YIrPO (P4/nmm) was studied in DFT (r2SCAN), where its electronic DOS in a window of about ±0.2 eV centered on the Fermi energy equals 0.215 states/eV per atom.
Within DFT (r2SCAN), Sn5Si2C (#156) (at 2 GPa) is found to have an electronic DOS in a window of about ±0.2 eV centered on the Fermi energy of 0.181 states/eV per atom.
Within r2SCAN+SOC, GeSi8C (#160) (on the lattice of SnSi8C) is found to have an electronic DOS in a window of about ±0.2 eV centered on the Fermi energy of 0.036 states/eV per atom.
Ru2Cu2Zn3Cd (#69) (+1% biaxial strain in the (001) plane) was studied in r2SCAN+SOC, where its electronic DOS in a window of about ±0.2 eV centered on the Fermi energy equals 0.396 states/eV per atom, its strain-induced change in total energy equals 2.324 meV/atom and its mean biaxial stress (tension positive) equals 2.530 GPa.
TiMo3C2N2 (#164) was studied in DFT (r2SCAN), where its electronic DOS in a window of about ±0.2 eV centered on the Fermi energy equals 0.439 states/eV per atom.
ZrMnZn4 (#216) was studied in WC, where its electronic DOS in a window of about ±0.2 eV centered on the Fermi energy equals 0.415 states/eV per atom, its spin polarization P close to the Fermi level equals -55.91 % and its maximum site-projected spin moment equals 2.554 Bohr magnetons.
Within DFT-LDA, Ni3In2Se2 (R-3m) (at 8 GPa) is found to have an electronic DOS in a window of about ±0.2 eV centered on the Fermi energy of 0.500 states/eV per atom.
Within DFT (PBEsol), LaAg (#221) (on the lattice of LaIn) is found to have an electronic DOS in a window of about ±0.2 eV centered on the Fermi energy of 1.105 states/eV per atom, a Fermi velocity averaged over the Fermi surface of 4.273 10⁵ m/s, a Drude ħω_p (rms average over x, y and z) of 4.593 eV and a ρ0λ averaged over transport directions of 12.34 10⁻¹⁶ Ω m².